Computed values

r2SCAN molecular dynamics gives the recoil ejection of As from the surface of bare GaAs(110) surface (kick 25° from the outward normal at a random open azimuth to the As atom, which has 3 As-Ga bonds to the surface and is outermost, 1.35 nm² cell at 0 K, one trajectory after a recoil of 9.215 eV) an As restoring force (t = 123.11 fs) of 0.94 eV/Å, an As restoring force (t = 159.6 fs) of 0.33 eV/Å and an As restoring force (t = 194.37 fs) of 0.14 eV/Å.